First-principles data

According to r2SCAN+rVV10, a slab model of the monoclinic HfO2 (100) surface (P21/c, free-standing, 6 cation layers) (with 2 × (O added as a peroxide) on each face per 27 Å² cell) (remark: not checked against measurements) has an avg. bond length (cation layer no. 1 from the surface, top/bottom avg.) of 2.109 Å, an avg. bond length (cation layer no. 2 from the surface, top/bottom avg.) of 2.126 Å and an avg. bond length (cation layer no. 3 from the surface, top/bottom avg.) of 2.125 Å.

According to r2SCAN+rVV10, a free-standing (100) film of 6 cation layers cut from polar orthorhombic (Pca21) ZrO2 (polar axis c, at -3% biaxial strain, bare) (remark: not checked against measurements) has an avg. bond length (cation layer no. 1 from the surface, top/bottom avg.) of 2.038 Å, an avg. bond length (cation layer no. 2 from the surface, top/bottom avg.) of 2.107 Å and an avg. bond length (cation layer no. 3 from the surface, top/bottom avg.) of 2.121 Å.